Computed values

Bi2Sn3(0001) surface (P-3m1), 7.0-Å-thick slab | PBE | work function Φ 3.9 eV
Cu2LiF5(001) surface (Cmcm), 14.6-Å-thick slab | PBEsol | work function Φ 7.3 eV